Computed values

| compound | system | functional | remark | quadrupole coupling C_Q of ¹¹⁵In [MHz] |
|---|---|---|---|---|
| amorphous ternary oxide containing indium and gallium in a mole ratio of 2 to 1 | In atom (bonded to 5 O at 2.00 to 2.43 Å), quenched structure 7, no defects | LAK on r²SCAN geometries | such values missed their lab check, which had only other elements; a learned potential made the glass | -284 |